DFT results

(001)-oriented BeTlBr3 surface (C2/m), film thickness 16.3 Å by DFT (PBEsol) => conduction band minimum below the vacuum level 3.07 eV
TaNi3 (Pm-3n), Nb substituting for Ta, 1 in 8 by DFT-LDA (remark: doubtful: it includes the strain energy of another functional's geometry) => substitution energy 0.21 eV
kesterite CZTSe, substitutional I impurity at the Se site, 1-in-20 replacement by r2SCAN+D3(BJ) (remark: doubtful) => cell spin magnetic moment 0.250 Bohr magnetons, largest local magnetic moment (spin contribution) 0.042 Bohr magnetons
Fe4Pd5 (I4/mmm), Co substituting for Fe, 1 in 12 by r2SCAN+rVV10 (remark: doubtful: it includes the strain energy of another functional's geometry) => substitution energy -0.25 eV
KGaSe2 (C2/c) by HSE06 hybrid DFT => E_form -1.07 eV per atom
C-type scandium oxide, substitutional Ca impurity at the Sc site (site 1 of 2), 1-in-16 replacement by r2SCAN+D3(BJ)-ATM => substitution energy 4.47 eV
SrMg2Rh2 (P4/mbm), (100) surface, 3.9 Å film by HSE06 hybrid DFT => electronic DOS in a window of about ±0.2 eV centered on the Fermi energy 0.275 states/eV per atom
ZrS2Br2, sheet by TASK => VBM depth below vacuum 6.50 eV
(110)-oriented La2AsTe surface (P4/mmm), film thickness 15.6 Å by r2SCAN+SOC => WF 2.81 eV
ordered W0.4Mo0.6S1.8Se0.2 (Cm), ultrathin sheet, 2L by HSE06+D3(BJ) => calculated minimum direct band gap 2.048 eV, direction-averaged hole mass mh (harmonic mean) 0.932 m0
(001)-oriented potassium hexafluoroarsenate surface (C2/m), film thickness 16.8 Å by HSE06 hybrid DFT => VBM depth below vacuum 11.32 eV
LaCu2O4 (I4_1/a), neutral missing Cu atom, periodic cell with 28 atoms by HSE06 hybrid DFT => electronic DOS in a window of about ±0.4 eV centered on the Fermi energy 0.002 states/eV per atom, cell spin magnetic moment 1 Bohr magnetons, largest local magnetic moment (spin contribution) 0.686 Bohr magnetons